Crystal	Symmetry	Case	Method	Remark	Result
orthorhombic Pb₃Cd₃STe₅	Pmmm, orthorhombic	-	DFT (PBE)	-	E_form -0.30 eV/atom
monoclinic ordered Cd₀.₇₅Zn₀.₂₅Te	Cm, monoclinic	biaxially strained by +1.5% in the (001) plane	DFT (PBEsol)	-	cell volume per atom 33.0 Å3/atom
SnGeSi2O8	Pmmm	+2% biaxial strain in the (001) plane	PET-MAD-S 1.6 (machine-learned potential)	-	cell volume per atom 9.6 Å3/atom
rhombohedral ZnAuGaO₄	R3m, rhombohedral	-	PBE+D3	-	calculated electronic band gap 0.00 eV
Zn3GeO4	R3m	+1% biaxial strain in the (0001) plane	hybrid DFT (HSE06)	-	calculated E_g^dir 2.060 eV
rhombohedral BiFeO₃	R3c, rhombohedral	biaxially strained by +1.5% in the (0001) plane, cell otherwise fixed	DFT (PBEsol)	-	average distance from each atom to its closest neighbor 2.018 Å; shortest Bi–neighbor distance in the first coordination shell 2.296 Å; longest Bi–neighbour distance in the first coordination sphere 2.484 Å
Bi3Te2Se	P3m1	-	PET-MAD-S 1.6+D3(BJ) (machine-learned potential)	-	bulk modulus B 31 GPa
chalcopyrite MgSiP₂	I-42d, tetragonal	+1.6% [001] uniaxial strain, lateral dimensions fixed	DFT (PBEsol)	doubtful	static relative permittivity 11.4